DFT results

Ru_3/ZrN(100) (clean surface) (lowest total energy among the structures sampled, no cluster-surface reaction) was studied in r²SCAN+rVV10 (remark: this method missed its lab check), where its cluster binding energy per atom vs. separated adatoms on the surface (positive = bound) equals 0.47 eV, its formation energy per atom relative to the bulk metal equals 1.67 eV and its binding energy per atom relative to free atoms (positive = bound) equals 5.00 eV. Within ωB97X-D3(BJ), the transition state of the gas-phase protolysis CoCp2 + CH3OH → Co(CH3O)Cp + CpH (doublet reaction channel) is found to have an absolute frequency of the imaginary mode of 939 cm^-1, a Hirshfeld fragment charge (first reactant) of 0.08 e and a spin density summed over the first reactant's atoms of 0.99.